Calculated properties

With PET-OMAD-S (machine-learned potential), we obtain for a (110)-oriented MgTaIr2 surface in P4/mmm, no. 123 (8.5 Å slab) a surface energy σ of 2.4 J m-2.
With PET-OMat-S (machine-learned potential), we obtain for a (101)-oriented MoCo3Al2 surface in P4/mmm, no. 123 (10.5 Å slab) a surface energy σ of 2.6 J m-2.
Calculations on a (11-20)-oriented In5N3P2 surface in R3m, no. 160 (5.6 Å slab) with PET-OMat-S (machine-learned potential) yield a surface energy σ of 0.7 J m-2.
Calculations on a (10-10)-oriented heazlewoodite-type Ni3Se2 surface (8.6 Å slab) with DFT-HSE06 (remark: doubtful: it includes the strain energy of another functional's geometry) yield a surface energy σ of 0.9 J m-2.
With WC, we obtain for a (10-10)-oriented AuIn2Sn2Sb surface in R-3m, no. 166 (9.2 Å slab) (remark: doubtful: it includes the strain energy of another functional's geometry) a surface energy σ of 0.5 J m-2.
Calculations on a (010)-oriented Sr3In4Al2 surface in C2/m, no. 12 (9.7 Å slab) with DFT-HSE06 (remark: doubtful: it includes the strain energy of another functional's geometry) yield a surface energy σ of 0.8 J m-2.
With DFT-r2SCAN, we obtain for a (110)-oriented Ni4Cu5 surface in I4/mmm, no. 139 (10.5 Å slab) a surface energy σ of 2.4 J m-2.
Calculations on the (010) surface of V3C in Cmcm (12.6 Å film) with DFT-PBEsol yield a surface energy σ of 3.1 J m-2.
With DFT-PBEsol, we obtain for a (110)-oriented Ba2Mg3Pt2 surface in C2/m, no. 12 (4.0 Å slab) a surface energy σ of 0.7 J m-2.
With DFT-r2SCAN, we obtain for a (10-10)-oriented MgHfN2 surface in R-3m, no. 166 (5.5 Å slab) (remark: doubtful: it includes the strain energy of another functional's geometry) a surface energy σ of 3.5 J m-2.
Calculations on a (110)-oriented Ba2IrAuGe surface in P4/nmm, no. 129 (8.7 Å slab) with PET-MAD-S 1.6 (machine-learned potential) yield a surface energy σ of 0.6 J m-2.
With DFT-HSE06, we obtain for a (100)-oriented MgZnSe2 surface in Pmn2_1, no. 31 (6.1 Å slab) a surface energy σ of 0.4 J m-2.
With DFT-r2SCAN, we obtain for the (010) surface of NiPS in P21/c (8.2 Å film) a surface energy σ of 0.5 J m-2.
With DFT-HSE06, we obtain for a (100)-oriented TeSO4 surface in Ima2, no. 46 (9.9 Å slab) a surface energy σ of 0.4 J m-2.
With HSE12, we obtain for a (001)-oriented LiInSi2O6 surface in C2/c, no. 15 (10.1 Å slab) (remark: doubtful: it includes the strain energy of another functional's geometry) a surface energy σ of 1.3 J m-2.
With CHGNet 0.3.0 (machine-learned potential), we obtain for the (100) surface of RuCo2Ni3Al6 in P2/m (6.0 Å film) a surface energy σ of 1.2 J m-2.